First-principles data

crystal; symmetry; theory; average volume per atom [Å3/atom]
Zr₂N₂O; I4/mmm; MACE-MPA-0+D3(BJ) (machine-learned potential); 18.0